Compound  Space group  Case  Method  Result
rhombohedral Nb2Ti3N5  R-3m, No. 166  ε_biax = +1.6% in the (10-10) plane  DFT-PBE  density of electronic states g(E) within roughly 0.2 eV on either side of the Fermi level 0.421 states/eV per atom
hexagonal FeReAs  P-62m, No. 189  at 2.5 GPa  DFT-PBE  density of electronic states g(E) within roughly 0.2 eV on either side of the Fermi level 0.690 states/eV per atom; spin polarization ratio near the Fermi energy 25.36 %; largest on-site spin moment 0.354 μB